crystal  case  method  remark  result
fluorinated wurtzite ZnO(101̄0) slab, 11.9 F per nm²  C atom (bonded to O and 2 C; one of 2 alike) of intact adsorbed acetylacetone (enol), areal coverage of 0.75 per square nanometer  PBEsol ΔSCF on r²SCAN+rVV10 geometries  not checked against measurements; the surface is metastable, as it has a lower form; at best metastable, as a reacted form is lower; a bond of the surface opens; less sure, as electrons probably drifted into a level that the hole pulls down  core-level C 1s binding-energy shift (relative to C bonded to O and 2 C in gaseous Hacac, C-O 1.25 Å, C-C 1.43 to 1.50 Å) 0.81 eV
bare Mo(110)  C atom (bonded to 3 C, and to Mo of the surface) of intact adsorbed Pt(MeCp)Me3, coverage 0.89 per nm²  r²SCAN ΔSCF on r²SCAN+rVV10 geometries  not checked against measurements; partly dissociated, with a bond stretched by over 18%  core-level C 1s binding-energy shift (relative to C bonded to 3 C and Pt in gaseous Pt(MeCp)Me3, after adding the adsorbate-free surface's work function) -1.21 eV; initial-state part of the C 1s shift (relative to C bonded to 3 C and Pt in gaseous Pt(MeCp)Me3, after adding the adsorbate-free surface's work function) 1.26 eV; final-state (screening) part of the C 1s shift (relative to C bonded to 3 C and Pt in gaseous Pt(MeCp)Me3, after adding the adsorbate-free surface's work function) -2.47 eV
α-cristobalite SiO2(101) with 4.9 single silanols per nm²  C atom (in a molecule with no bond to the surface; bonded to 3 H and N) of intact adsorbed MeNH2, coverage 0.61 per nm²  PBEsol ΔSCF on r²SCAN+rVV10 geometries  not checked against measurements  core-level C 1s binding-energy shift (relative to C bonded to 3 H and N in gaseous MeNH2) -0.09 eV
bare Cu(111) slab  C atom (bonded to 3 H and O; one of 4 alike) of intact adsorbed Sn(OMe)4, areal coverage of 1.14 per square nanometer  RPBE ΔSCF on r²SCAN+rVV10 geometries  not checked against measurements; partly dissociated, with a bond stretched by over 18%; the hole is probably overscreened in this small cell; a charge-transfer final state, so the main line may lie higher  core-level C 1s binding-energy shift (relative to C bonded to 3 H and O in gaseous Sn(OMe)4, after adding the adsorbate-free surface's work function) -1.00 eV